Computed values

Si(111), with one Cl on each top Si atom, etch step (*Si)2SiCl2 + F2(g) → (*Si)SiCl2F + *SiF (F2 breaking the Si-Si back bond; once the site has reacted with 1 Cl2), 1.15 nm² cell by r²SCAN+rVV10 (remark: this method missed its lab check on barriers; a lower path may exist; a structure isn't fully relaxed; an adsorbed atom starts beneath the surface; includes the strain of a crowded layer) -> activation barrier (from the adsorbed state) 0.48 eV, transition-state energy (relative to the separated reactants) 0.36 eV, overall barrier (largest rise from any state to a later one) 0.48 eV
a-SiO2 slab with 4.1 surface OH per nm², reaction O-H* + Ru(PhEt)(Et-chd) → O-Ru(Et-chd)(PhEt·H)* (Ru(PhEt)(Et-chd) = (1-ethyl-1,4-cyclohexadiene)(ethylbenzene)ruthenium), cell footprint 1.45 nm² by r²SCAN+rVV10 (remark: this method missed its lab check on barriers; a lower path may exist; an approximate top, which may be no true saddle; one patch of a glass that a learned potential made; the adsorbed and transition states count from slightly different forms of the surface; the slab has a lower form) -> activation barrier (from the adsorbed state) 1.25 eV
otherwise H-covered Si(001)-2×1, reaction SiH3Cl(g) → SiH3* + Cl* (dissociative adsorption) at neighbouring atoms of two dimers in one row (bare Ge and bare Ge), 2.36 nm² cell by rev-vdW-DF2//r²SCAN+rVV10 (remark: r2SCAN+rVV10 missed its lab check on barriers) -> activation barrier (from the adsorbed state) 0.11 eV, transition-state energy (relative to the separated reactants) -0.42 eV, reverse barrier 1.42 eV, overall barrier (largest rise from any state to a later one) 0.11 eV
clean germanium (001) 2×1 surface under an equibiaxial in-plane strain of −3.0%, reaction BH3(g) → BH2* + H* (dissociative adsorption) at the two atoms of one dimer (bare Ge and bare Ge), cell cross-section 2.41 nm² parallel to the surface by RPBE//r²SCAN+rVV10 (remark: r2SCAN+rVV10 missed its lab check on barriers) -> activation barrier (from the adsorbed state) 0.20 eV, transition-state energy (relative to the separated reactants) -0.64 eV